tetragonal GaIn2BAs4 (I-4), (100) in-plane biaxial strain of +2% by PBEsol -> theoretical energy band gap 0.19 eV
monoclinic AlGa5P6 (Cm) by GFN1-xTB (tight binding) -> atomic volume 22.3 Å³/atom